Simulation summary

| compound | symmetry | functional | result |
|---|---|---|---|
| Co3Ga | Fm-3m | r2SCAN | largest atomic moment 2.12 μB; magnetisation 1.28 T; size of the spin polarisation at Fermi level 61 %; lead of parallel spins over the best other order 73.5 meV per magnetic atom |
| Zr4NiAg | I422 | r2SCAN | bulk modulus 118 GPa |
| Cr3Si11O16Se9 | P-3m1 | r2SCAN | formation energy -2.09 eV per atom |
| beta-K2Te2 | P63/mmc | r2SCAN+rVV10 | calculated band gap 0.94 eV |
| UFeAl | P-62m | r2SCAN | calculated band gap 0.00 eV |
| KLi2Rh | Fm-3m | r2SCANh | density 3.41 g/cm³ |
| YTa2Os3 | P4/mmm | r2SCAN | density 16.31 g/cm³; energy above competing phases 36 meV/atom; cohesive energy 7.74 eV/atom; states at Fermi level 0.55 per eV per atom |
| CoCrO4 | I41md | r2SCAN | net magnetic moment 0.17 μB per atom |